First-principles data

| Crystal | System | Method | Remark | Standard deviation of the complete electron paramagnetic resonance line shape from hyperfine coupling to indium, gallium and hydrogen nuclei [mT] | Residual In, Ga and H hyperfine-induced ESR width without the dominant nucleus (SD of the full spectrum about its centre) [mT] | Spin participation ratio (as a fraction of a cell of about 170 atoms) |
|---|---|---|---|---|---|---|
| amorphous InGaZnO4 | O vacancy (charge +1; the missing O was bonded to 1 In, 1 Ga and 1 Zn; nearest metals Ga at 1.7 Å, Zn at 2.1 Å, In at 2.2 Å, Zn at 2.8 Å and Zn at 3.0 Å) | HSE06 on r²SCAN geometries | not checked against measurements; a learned potential made the glass; this form is never the stable one in HSE06 | 75.7 | 37.2 | 0.041 |